Calculated properties

## gas-phase dissociation Si(NMe2)(OH) → Si(NMe2) + OH
PBE0-D3(BJ)//ωB97X-D3(BJ) results
remark: not checked against measurements
bond strength (BDE, 0 K): 4.95 eV

## gas-phase dissociation dmamp → (CH3)2NCH2C(CH3)2 + O, parent molecule: 1-dimethylamino-2-methyl-2-propoxyl radical
B2GP-PLYP-D3(BJ)//ωB97X-D3(BJ) results
remark: not checked against measurements
bond strength (BDE, 0 K): 3.72 eV

## gas-phase dissociation InH2(SMe) → InH(SMe) + H
B2GP-PLYP-D3(BJ)//ωB97X-D3(BJ) results
remark: not checked against measurements
bond strength (BDE, 0 K): 2.87 eV

## the gas-phase dissociation HNiPr2 → (CH3)2CHNHCH(CH2)CH3 + H, parent molecule: diisopropylamine
B2GP-PLYP-D3(BJ)//ωB97X-D3(BJ) results
remark: not checked against measurements
bond strength (BDE, 0 K): 4.22 eV

## the gas-phase dissociation Hdmamp → dmamp + H, parent molecule: 1-dimethylamino-2-methyl-2-propanol, dmamp: 1-dimethylamino-2-methyl-2-propoxyl radical
ωB97M-V//ωB97X-D3(BJ) results
remark: not checked against measurements
bond strength (BDE, 0 K): 4.46 eV

## gas-phase atomization of CrBr to Cr + Br
B2GP-PLYP-D3(BJ)//ωB97X-D3(BJ) results
remark: not checked against measurements; includes a large, rough spin-orbit shift
bond strength (BDE, 0 K): 3.32 eV

## gas-phase atomization of BiI to Bi + I
PBE0-D3(BJ)//ωB97X-D3(BJ) results
remark: not checked against measurements
bond strength (BDE, 0 K): 2.23 eV

## gas-phase bond fission of SiFBr₂I yielding SiBr₂I + F
B2GP-PLYP-D3(BJ)//ωB97X-D3(BJ) results
remark: not checked against measurements
bond strength (BDE, 0 K): 6.22 eV

## gas-phase bond fission of OsBr₃ yielding OsBr₂ + Br
ωB97M-V//ωB97X-D3(BJ) results
remark: not checked against measurements
bond strength (BDE, 0 K): 2.33 eV

## gas-phase bond fission of TaO₂Cl yielding TaO₂ + Cl
CCSD(T)//ωB97X-D3(BJ) results
remark: not checked against measurements
bond strength (BDE, 0 K): 4.54 eV

## bond scission in a free ZrF(OH) molecule to form ZrF and OH
ωB97M-V//ωB97X-D3(BJ) results
remark: not checked against measurements; a ground state's spin is unsure
bond strength (BDE, 0 K): 5.40 eV

## gas-phase bond fission of TaCl₃(NH₂) yielding TaCl₂(NH₂) + Cl
r²SCAN-D4//ωB97X-D3(BJ) results
remark: not checked against measurements; a ground state's spin is unsure
bond strength (BDE, 0 K): 4.51 eV

## gas-phase bond fission of TeH(SiH₃) yielding Te(SiH₃) + H
PBE0-D3(BJ)//ωB97X-D3(BJ) results
remark: not checked against measurements
bond strength (BDE, 0 K): 2.65 eV

## gas-phase dissociation SnCl3(dmae) → SnCl3 + dmae, dmae: 2-dimethylaminoethoxo
B2GP-PLYP-D3(BJ)//ωB97X-D3(BJ) results
remark: not checked against measurements
bond strength (BDE, 0 K): 3.89 eV

## gas-phase dissociation SnMe2F2 → SnMe2F + F
r²SCAN-D4//ωB97X-D3(BJ) results
remark: not checked against measurements
bond strength (BDE, 0 K): 5.14 eV

## gas-phase atomization of TeI to Te + I
ωB97M-V//ωB97X-D3(BJ) results
remark: not checked against measurements
bond strength (BDE, 0 K): 1.69 eV

## the gas-phase dissociation SnH2F2 → SnHF2 + H
CCSD(T)//ωB97X-D3(BJ) results
remark: not checked against measurements
bond strength (BDE, 0 K): 3.14 eV

## gas-phase dissociation LaH(NHMe)2 → LaH(NHMe) + NHMe
B2GP-PLYP-D3(BJ)//ωB97X-D3(BJ) results
remark: not checked against measurements
bond strength (BDE, 0 K): 3.76 eV

## Se(SH)(g) dissociating to Se(g) and SH(g)
B2GP-PLYP-D3(BJ)//ωB97X-D3(BJ) results
remark: not checked against measurements
bond strength (BDE, 0 K): 2.63 eV

## bond scission in a free HfCl₄(CO) molecule to form HfCl₄ and CO
r²SCAN-D4//ωB97X-D3(BJ) results
remark: not checked against measurements
bond strength (BDE, 0 K): 0.28 eV

## gas-phase bond fission of TiClI yielding TiCl + I
CCSD(T)//ωB97X-D3(BJ) results
remark: not checked against measurements
bond strength (BDE, 0 K): 3.69 eV

## gas-phase dissociation CH2CHO → CH2=C=O + H, parent molecule: vinoxy radical
r²SCAN-D4//ωB97X-D3(BJ) results
remark: not checked against measurements
bond strength (BDE, 0 K): 1.58 eV

## gas-phase dissociation n-C3F7OCH3 → CH3OCF2CFCF3 + F, parent molecule: heptafluoropropyl methyl ether
B2GP-PLYP-D3(BJ)//ωB97X-D3(BJ) results
remark: not checked against measurements
bond strength (BDE, 0 K): 4.89 eV

## the gas-phase dissociation Si2H5Cl → SiH3SiHCl + H, parent molecule: chlorodisilane
CCSD(T)//ωB97X-D3(BJ) results
remark: not checked against measurements
bond strength (BDE, 0 K): 3.77 eV